Calculated properties

Compound; Space group; Case; Functional; Remark; Result
Y2ScTe2; P4/mbm, no. 127; -; GGA-PBEsol; -; "elastic constant C33 120.3 GPa; elastic constant C44 52.15 GPa; Poisson's ratio (Hill average) 0.294; longitudinal speed of sound in a polycrystal 4.385 km/s; transverse speed of sound in a polycrystal 2.369 km/s; elastic Debye temperature 267.5 K"
ScHfMo4; F-43m, no. 216; neutral Mo antisite on the Hf site, 24-atom cell; r2SCAN+D3(BJ)-ATM+SOC; -; density of states within about 0.4 eV of the Fermi level 0.654 states/eV per atom
RbKCdSn; Amm2, no. 38; -; SCAN; -; volume 39.4 Å³ per atom
CaB2SnO6; R-3; neutral B vacancy, 40-atom cell; GW (G₀W₀@r2SCAN); -; "theoretical widest gap near the Fermi level 2.744 eV; theoretical gap between filled and empty levels 2.659 eV"
fergusonite YNbO4; C2/c; Hf substituting for Nb, 1 in 4; GGA-PBEsol; -; substitution energy 0.77 eV
Nb3S4; P63/m, no. 176; substitutional La on the Nb site, 16.7% La; r²SCAN; doubtful: the result may have an error that comes from the set-up or the analysis; mean distance from the doped site to its 8 nearest neighbours 2.998 Å
(11-20) TaNbC2 surface; R3m, no. 160; 7.7 Å film; HSE12s+SOC; doubtful: it includes the strain energy of another functional's geometry; surface energy 3.73 J/m²
Sc7AlN8; P2/m, no. 10; substitutional O on the N site (site 3 of 4), 1 in 16; r2SCAN+rVV10; -; "theoretical widest gap near the Fermi level 0.574 eV; theoretical gap between filled and empty levels 0.000 eV"